First-principles data

| Formula | Space group | Method | D(EF) [per eV per atom] |
|---|---|---|---|
| Mg3NiPt2 | Cmmm, no. 65 | DFT (r2SCAN) | 0.23 |